DFT results

Q: What does r²SCAN give for AlLuO3 in P6_3cm?
A: The crystallographic density D_x is 7.39 g/cc, the E_hull (compound itself excluded from the hull) is 69 meV/atom and the atomisation energy per atom is 6.81 eV atom⁻¹.
Experiment gives AlLuO3 (perovskite, Pnma) a density of 8.34 g/cm³ (single crystal).

Task: estimate the r²SCAN result for NbMoFeCoSi2 in Pmn21.
Answer: crystallographic density D_x 7.67 g/cc, E_hull (compound itself excluded from the hull) 40 meV/atom, atomisation energy per atom 5.60 eV atom⁻¹ and electronic density of states at the Fermi level N(E_F) 0.45 per eV per atom

Q: What does DFT-LDA give for RuLaSi3 in I4mm?
A: The crystallographic density D_x is 6.19 g/cc, the E_hull (compound itself excluded from the hull) is -15 meV/atom and the electronic density of states at the Fermi level N(E_F) is 0.37 per eV per atom.

Q: What does r2SCAN+rVV10 give for Tl6W2TeO18 in P3?
A: The crystallographic density D_x is 9.39 g/cc and the atomisation energy per atom is 4.46 eV atom⁻¹.

Task: estimate the r2SCAN+rVV10 result for Ag12Ti5SnS18 in P3.
Answer: crystallographic density D_x 5.19 g/cc, E_hull (compound itself excluded from the hull) 36 meV/atom and atomisation energy per atom 4.07 eV atom⁻¹

Task: estimate the r²SCAN result for Lu2Ba3O5I2 in I4/mmm.
Answer: crystallographic density D_x 6.60 g/cc, E_hull (compound itself excluded from the hull) 14 meV/atom and atomisation energy per atom 5.73 eV atom⁻¹

Task: estimate the r²SCAN result for ZrCe2O6 in P2_1/m.
Answer: crystallographic density D_x 6.80 g/cc, E_hull (compound itself excluded from the hull) 43 meV/atom and atomisation energy per atom 7.09 eV atom⁻¹

Q: What does r2SCAN+rVV10 give for VAgCs2Se4 in Fddd?
A: The crystallographic density D_x is 4.70 g/cc, the E_hull (compound itself excluded from the hull) is 13 meV/atom and the atomisation energy per atom is 3.59 eV atom⁻¹.

Q: What does r²SCAN give for Ba4Cu2OSe2F4 in P-4m2?
A: The crystallographic density D_x is 5.55 g/cc, the E_hull (compound itself excluded from the hull) is 83 meV/atom and the atomisation energy per atom is 4.83 eV atom⁻¹.

Task: estimate the r²SCAN result for CaCu9In2 in P4/mbm.
Answer: crystallographic density D_x 8.00 g/cc, E_hull (compound itself excluded from the hull) 33 meV/atom, atomisation energy per atom 3.61 eV atom⁻¹ and electronic density of states at the Fermi level N(E_F) 0.36 per eV per atom

Q: What does r²SCAN give for CuPd3 in Cmmm?
A: The crystallographic density D_x is 11.21 g/cc, the E_hull (compound itself excluded from the hull) is 9 meV/atom, the atomisation energy per atom is 4.09 eV atom⁻¹ and the electronic density of states at the Fermi level N(E_F) is 1.15 per eV per atom.

Task: estimate the r²SCAN result for GaMgCaSiAs in P3m1.
Answer: crystallographic density D_x 3.57 g/cc and atomisation energy per atom 3.51 eV atom⁻¹

Task: estimate the r2SCANh result for Rb11HgC12O12SN11 in P1.
Answer: crystallographic density D_x 3.04 g/cc and E_hull (compound itself excluded from the hull) 95 meV/atom

Task: estimate the r²SCAN result for CdHg3Pd4 in I4/mmm.
Answer: crystallographic density D_x 13.65 g/cc, E_hull (compound itself excluded from the hull) -2 meV/atom, atomisation energy per atom 2.65 eV atom⁻¹ and electronic density of states at the Fermi level N(E_F) 0.24 per eV per atom

Task: estimate the r²SCAN result for Al4Cu3CeO12 in Im-3.
Answer: crystallographic density D_x 5.73 g/cc, E_hull (compound itself excluded from the hull) 26 meV/atom, atomisation energy per atom 5.63 eV atom⁻¹ and electronic density of states at the Fermi level N(E_F) 0.68 per eV per atom

Task: estimate the r2SCAN+D4 result for SbAsSeS2 in P2_1/c.
Answer: crystallographic density D_x 4.30 g/cc and E_hull (compound itself excluded from the hull) 16 meV/atom